B2GP-PLYP-D3(BJ)//ωB97X-D3(BJ) gives e + TiF(NH₃) → F + Ti(NH₃)+ + 2e (dissociative ionization, gas phase) (remark: not checked against measurements; a ground state's spin is unsure) a thermochemical reaction threshold ΔE(0 K) of 11.34 eV.